First-principles data

- α-cristobalite SiO2(101) with a single-silanol density of 4.9 nm⁻², band of the bend of OH bonded to Si (the highest in wavenumber of 3 such; one mode per cell) at the reacting site before the step Hf-O-H* + TiCl4 → Hf-O-TiCl3* + HCl (earlier: HfCl4 binds at O-H and loses Cl as HCl, then H2O replaces the grafted group's Cl with OH, releasing HCl (three times)), 1.6 nm² cell: r2SCAN+rVV10 (remark: such values missed their lab check in r2SCAN+rVV10) harmonic wavenumber 1088 cm-1, harmonic wavenumber with D in place of H 809 cm-1